DFT results

Within PBEsol, Al3Ta3N8 (Pm) (under biaxial strain of +1.5% in the (001) plane) is found to have a me* of 1.03 m0.